Y-Sc-Al compound YScAl (space group P6_3/mmc, #194), (11-20) slab | r²SCAN | surface energy per unit area: 1.18 J m-2
Pb-Sn compound Pb3Sn (space group P-4m2, #115), (211) slab | r2SCAN+rVV10 | surface energy per unit area: 0.39 J m-2
molybdenum manganese boride (MoMn2B4) (space group Immm, #71), (110) slab | r²SCAN | surface energy per unit area: 2.15 J m-2
aluminum silicide (Al12Si) (space group Im-3, #204), (100) slab | r²SCAN | surface energy per unit area: 0.90 J m-2
Ba-Sr-Bi compound BaSrBi3 (space group Pnna, #52), (210) slab | r2SCAN+rVV10 | surface energy per unit area: 0.55 J m-2
ordered SnTe0.75S0.25 (space group Pmn2_1, #31), (110) slab | r²SCAN | surface energy per unit area: 0.17 J m-2
strontium neodymium chromium oxide (SrNdCrO4) (space group I4mm, #107), (110) slab | r²SCAN | surface energy per unit area: 1.38 J m-2
Gd3Ta12SbO36 (space group Cm), (010) surface | r²SCAN (remark: may be polar) | surface energy per unit area: 1.60 J m-2